We ran r²SCAN ΔSCF on r²SCAN+rVV10 geometries on a W atom (bonded to 5 Cl, and to N of the surface) of intact adsorbed WCl5 on bare TiN(100) (coverage 0.86 per nm²) (remark: not checked against measurements; about the mean of a spin-split line; less sure for a transition metal in a compound) and found that its core-level W 4f7/2 binding-energy shift (relative to W bonded to 6 F in gaseous WF6, after adding the adsorbate-free surface's work function) is -10.98 eV, its initial-state part of the W 4f7/2 shift (relative to W bonded to 6 F in gaseous WF6, after adding the adsorbate-free surface's work function) is -6.54 eV and its final-state (screening) part of the W 4f7/2 shift (relative to W bonded to 6 F in gaseous WF6, after adding the adsorbate-free surface's work function) is -4.44 eV. When a W atom (bonded to 5 Cl, and to 2 Si and 2 Ti of the surface) of intact adsorbed WCl5 on clean C54-TiSi2(001) slab (at a coverage of 0.64/nm²) is calculated with r²SCAN ΔSCF on r²SCAN+rVV10 geometries (remark: not checked against measurements; the thin slab distorts; the surface is metastable, as it has a lower form; at best metastable, as a reacted form is lower; about the mean of a spin-split line; less sure for a transition metal in a compound), the core-level W 4f7/2 binding-energy shift (relative to W bonded to 6 F in gaseous WF6, after adding the adsorbate-free surface's work function) is -10.34 eV, the initial-state part of the W 4f7/2 shift (relative to W bonded to 6 F in gaseous WF6, after adding the adsorbate-free surface's work function) is -6.06 eV and the final-state (screening) part of the W 4f7/2 shift (relative to W bonded to 6 F in gaseous WF6, after adding the adsorbate-free surface's work function) is -4.28 eV.